VTl3Cl6 [P21/c] by r²SCAN+U+rVV10 → mean Tl Bader volume 30.4 Å³, mean V Bader volume 9.4 Å³, mean Cl Bader volume 29.7 Å³
Mg2CoNiGe2 [Ibam] by r²SCAN → mean Mg Bader volume 6.2 Å³, mean Co Bader volume 14.2 Å³, mean Ni Bader volume 14.4 Å³, mean Ge Bader volume 26.0 Å³
La5GeTe4 [I4/m] by r²SCAN+rVV10 → mean La Bader volume 24.6 Å³, mean Ge Bader volume 38.9 Å³, mean Te Bader volume 42.5 Å³
Ag4RhY5 [P4/mmm] by r²SCAN → mean Y Bader volume 16.6 Å³, mean Rh Bader volume 28.3 Å³, mean Ag Bader volume 29.6 Å³
ZnMnCl6 [P-31m] by r²SCAN+U+rVV10 → mean Zn Bader volume 10.2 Å³, mean Mn Bader volume 8.3 Å³, mean Cl Bader volume 28.2 Å³
AlZrSc14 [Amm2] by r²SCAN → mean Sc Bader volume 21.1 Å³, mean Zr Bader volume 47.1 Å³, mean Al Bader volume 37.0 Å³
Gd2MgO2Se2 [P42/nmc] by r²SCAN → mean Gd Bader volume 15.8 Å³, mean Mg Bader volume 6.7 Å³, mean O Bader volume 12.5 Å³, mean Se Bader volume 38.1 Å³
Co2YB2 [I4/mmm] by r²SCAN → mean Y Bader volume 13.9 Å³, mean Co Bader volume 11.4 Å³, mean B Bader volume 11.1 Å³